- PtSeTe (P3m1): PBE+D3(BJ) electronic DOS in a window of about ±0.4 eV centered on the Fermi energy 0.324 states/eV per atom
- InBi (indium bismuthide) (F-43m), (110) surface, thickness t = 9.7 Å: RPBE conduction band minimum below the vacuum level 3.85 eV
- InScO3 (100) surface (C2/m), thickness t = 17.2 Å: DFT-LDA (remark: doubtful: it includes the strain energy of another functional's geometry) E_surf 1.33 J/m²
- SnSb (tin antimonide) (P4/mmm), (100) surface, thickness t = 9.3 Å: DFT-LDA workfunction 4.44 eV
- AuAsTe2 (11-20) surface (P3m1), thickness t = 4.7 Å: GGA-PBEsol E_surf 0.15 J/m²
- ordered Hf0.5Zr0.5SiO4 (I-4m2), In(Si) defect (site 2 of 2), 1/6 substitution: GGA-PBEsol lattice constant a 6.631 Å, cell parameter along the c axis 6.175 Å, doped-site bond distance d_avg, averaged over the 4 nearest neighbours 1.945 Å, change in cell volume per atom 3.888 %
- AuAg3 (P63/mmc), Ni(Au) defect, 1/6 substitution: GGA-PBEsol (remark: doubtful) substitution energy E_sub 1.02 eV
- β-tin nitride (0001) surface, thickness t = 6.9 Å: GGA-PBE E_surf 1.48 J/m²
- Mo3B2 (P4/mbm): r²SCAN electronic DOS in a window of about ±0.2 eV centered on the Fermi energy 0.507 states/eV per atom
- SnS (tin monosulfide) (Pnma), (010) surface, thickness t = 8.0 Å: GGA-PBEsol E_surf 0.42 J/m²
- ordered InTe0.5Se0.5 (R3m): PBE+D3 calculated largest gap near E_F 0.248 eV, calculated HOMO-LUMO gap 0.248 eV
- LiNbO3 (lithium niobate) (C2/c), (001) surface, thickness t = 14.7 Å: WC conduction band minimum below the vacuum level 3.13 eV; vs measured: LiNbO3 (R3c): electron affinity 1.5 eV